With a tunnelling model on HSE06+SOC, we obtain for the Ga-doped a-Ti<sub>0.33</sub>Si<sub>0.67</sub>/Si contact (sample 2, dopant on Si site 1 in plane 2, with 4 Si neighbors) a log10 of the contact resistivity in Ω cm² of -8.94. With r²SCAN, we obtain for substitutional Sb at Ge site 4 (4 Ge nearest neighbors) in layer 2 of the a-Ti<sub>0.50</sub>(Si,Ge)0.50/Si<sub>0.5</sub>Ge<sub>0.5</sub> interface (sample 15) a volume added by the dopant of 6.50 Å³, an energy left once the dopant is taken out of 0.00062 eV and a volume change left once the dopant is taken out, in size of 0.0025 Å³. With PET-MAD (a learned potential), we obtain for Cu in charge state +1 migrating along O-Si⁴⁺-O in amorphous SiO<sub>2</sub> (model B, around site 56, Si-O-Si angles 130° and 130°) an energy change in the hop of 0.282 eV and a migration barrier of 0.288 eV. Calculations on a Σ27(115) grain boundary in Cu with S for its tight atom, in a 2-fold cell with PET-MAD (a learned potential) yield a segregation energy per defect of -0.264 eV and an excess volume of 0.586 Å. With PET-OMATPES (a learned potential), we obtain for the S-decorated Σ7(123) GB in Co (interstitial position 1) a segregation energy per defect of -1.58 eV, a boundary energy of 0.316 J/m² and an excess volume of 0.620 Å. With kinetic Monte Carlo on r2SCAN (our DFT code), we obtain for atomic oxygen on the Pd(111) surface following a 1000 L O<sub>2</sub> exposure at 350 K an oxygen coverage of 0.25 ML. Calculations on interfacial Si migration in Si(001)/SiO<sub>2</sub> (model A, entry 1, route Si(0)-Ge-O, Ge-substituted Si(+3) site, Si-Si = 2.39 Å, Si-O-Si = 118 deg) with HSE06 yield a formation energy relative to the atom in crystalline Si of 3.58 eV, an energy change in the hop of -0.330 eV and a migration barrier of 1.22 eV. Calculations on the B-doped a-Ti<sub>0.50</sub>Si<sub>0.50</sub>/Si contact (sample 22, dopant on Si site 1 in plane 3, with 4 Si neighbors) with a tunnelling model on r2SCAN (VASP, relaxed) yield a log10 of the contact resistivity in Ω cm² of -9.40. Calculations on the In-for-Si substitution in layer 3 of a-Ni<sub>0.50</sub>(Si,Ge)0.50/Si<sub>0.5</sub>Ge<sub>0.5</sub> interface sample 3 (site 1, NN: 1 Ge + 3 Si) with r2SCAN (VASP, relaxed, k points: 4, spin orbit: False) yield a segregation energy from the bulk of -0.164 eV, a shift of the electron barrier of 0.188 eV and a volume added by the dopant of 8.83 Å³. With r2SCAN (VASP, relaxed), we obtain for S for Ge in plane 2 (site 3, with 1 Ti and 4 Ge as neighbours) at a contact of amorphous Ti0.50Ge0.50 on Ge, sample 2 a segregation energy from the bulk of -1.82 eV, a shift of the electron barrier of -0.254 eV and a volume added by the dopant of 3.52 Å³. With LDA (SIESTA, on a learned potential's structure, basis: double-ζ polarised, mesh ang: 30, transmission mesh ang: 130), we obtain for a Σ9(221) Cu grain boundary with O segregated to interstitial position 1 in a supercell of 3 GB unit cells a specific resistance of 0.4167 fΩ m². Calculations on Si(110)/SiO<sub>2</sub> interfacial C hop (path Si⁰-Si³⁺-O, model D, entry #28, r(Si-Si) = 2.34 Å, θ(Si-O-Si) = 139°) with PET-MAD (a learned potential) yield a formation energy relative to the atom in crystalline Si of 0.761 eV and an energy change in the hop of 3.82 eV. Calculations on a Σ27(115) grain boundary in Cu, second form with r²SCAN yield an excess volume of 0.330 Å and a specific resistance of 0.1029 fΩ m². Calculations on Ge migrating along the Si⁴⁺-O-Si⁴⁺ bridge in amorphous SiO<sub>2</sub> (model G, site 4, Si-O-Si bond angle 120°) with PET-MAD (a learned potential) yield an energy change in the hop of 0.0757 eV and a migration barrier of 0.788 eV. Calculations on O on W(110) with the mean of r2SCAN and BEEF-vdW yield a O adsorption energy at 1/4 ML of -4.15 eV, a O adsorption energy from 1/4 to 1/2 ML of -4.08 eV, a O adsorption energy from 1/2 to 1 ML of -3.57 eV, a change in work function at 1/4 ML of -0.029 eV, a upright O vibration at 1/4 ML of 506 cm⁻¹ and an energy of swapping the top two layers under oxygen of 0.00 eV/atom. With r2SCAN (VASP, relaxed), we obtain for the In-doped a-Ti<sub>0.33</sub>Si<sub>0.67</sub>/Si contact (sample 4, dopant on Si site 1 in plane 2, with 4 Si neighbors) a segregation energy from the bulk of -0.372 eV, a shift of the electron barrier of 0.199 eV and a volume added by the dopant of 5.07 Å³.